DFT results

Sn3S2Se4, sheet by GLLB-SC => calculated VBM–CBM gap 1.67 eV
WSSe, 2D slab by HSE06 (remark: doubtful) => WF 4.86 eV
In2O3 in Pbcn by LDA (remark: doubtful: it includes the strain energy of another functional's geometry) => relative energy E_rel (reference: Ia-3 structure) 34.82 meV atom⁻¹
Ta2NiTe5, 2D slab by PBEsol => ΔEf -0.32 eV per atom